Simulation summary

When neutral antisite iridium on the indium sublattice (7-fold site) in cubic Ir3In7 (space group Im-3m, cubic) (40-atom simulation cell) is calculated with HSEsol (remark: doubtful), the calculated ε(lowest unoccupied) − ε(highest occupied) is 0.069 eV and the total magnetic moment per cell is 3.995 Bohr magnetons.
We ran DD-r²SCANH on Fe substituting for Si in β-cristobalite SiO2 (space group I-42d) (1 in 8) and found that its calculated ε(lowest unoccupied) − ε(highest occupied) is 4.164 eV, its total magnetic moment per cell is 4 Bohr magnetons and its largest atomic spin magnetic moment is 3.797 Bohr magnetons.